{"compound": "surface reaction Mo(C6H6)(ads) → Mo(ads) + C6H6(ads) on Mo(110) (O precoverage 10.7 nm⁻²)", "system": "1.12 nm² cell", "method": "r2SCAN+rVV10//rev-vdW-DF2", "remark": "the same calculation in rev-vdW-DF2 missed its lab check on clean surfaces' barriers; the layer has a lower arrangement that the search missed; the clean surface was searched harder than the layer; only an estimate, as no saddle converged; it binds differently on the clean surface", "energy of the transition state less that on the clean surface, both relative to the gas [eV]": 2.66}
{"compound": "reaction Ru(PhEt)(chd)* → Ru(cyclo[C(CHCH3)CHCHCHCHCH])(chd)* + H* on Ru(0001) precovered with 7.5 NH per nm²", "system": "1.59 nm² cell, PhEt: ethylbenzene, chd: 1,3-cyclohexadiene", "method": "rev-vdW-DF2", "remark": "this method missed its lab check on clean surfaces' barriers; it binds differently on the clean surface", "energy of the transition state less that on the clean surface, both relative to the gas [eV]": 1.21}
{"compound": "H2* → 2 H* on CH-precovered Ir(111) (7.8 CH/nm²)", "system": "1.03 nm² cell", "method": "r2SCAN+rVV10//rev-vdW-DF2", "remark": "the same calculation in rev-vdW-DF2 missed its lab check on clean surfaces' barriers; a stray imaginary mode, so a lower structure may lie near; the saddle is mainly another motion than the bond's breaking; the clean surface's value is doubtful", "energy of the transition state less that on the clean surface, both relative to the gas [eV]": 0.13}
{"compound": "Al(CH3)2Cl* dissociation to Al(CH3)Cl* and CH3* on the Al-terminated θ-CuAl2(001) surface at a precoverage of 6.8 CH3 nm⁻²", "system": "1.46 nm² cell", "method": "RPBE//rev-vdW-DF2", "remark": "the surface itself rearranges; the layer rearranges into a higher form than its reference, and a lower one may exist; it binds differently on the clean surface", "energy of the transition state less that on the clean surface, both relative to the gas [eV]": 2.84}
{"compound": "(CH3)3CNH2* dissociation to CH3C(CH2)(CH3)NH2* + H* on NH/Rh(111) with 7.9 NH species/nm²", "system": "1.01 nm² cell", "method": "optB88-vdW//rev-vdW-DF2", "remark": "the same calculation in rev-vdW-DF2 missed its lab check on clean surfaces' barriers; the layer rearranges into a higher form than its reference, and a lower one may exist; it binds differently on the clean surface", "energy of the transition state less that on the clean surface, both relative to the gas [eV]": 1.88}